DFT results

We ran r2SCAN on B2 MnNi (Pm-3m, #221) and found that its formation energy is -0.29 eV/atom.